LiPb2MnO6 (R3) / DFT-r2SCAN / density of states at the Fermi level: 0.10 per eV per atom